{"compound": "α-cristobalite SiO2(101) with 4.9 single silanols per nm²", "system": "band of the antisymmetric Mo-Cl stretch of Cl bonded to Mo (the higher in wavenumber of 2 such; one mode per cell) at the reacting site before the step O-MoCl4* + AlMe3 → O-MoMeCl3* + AlMe2Cl (earlier: MoCl5 binds at O-H and loses Cl as HCl), 1.6 nm² cell", "method": "DFT-PBEsol", "⟨d⟩ of the stretching bonds [Å]": 2.236}